Computed values

Y on Ti's site in rhombohedral BaTiO3 (space group R3m) was studied in r2SCAN, where its shortest Y–O separation, defect charge +1 equals 2.16 Å, its Δr(Y) from the lattice site, q = +1 equals 0.15 Å, its shortest Y–O separation, defect charge -1 equals 2.18 Å and its Δr(Y) from the lattice site, q = -1 equals 0.11 Å.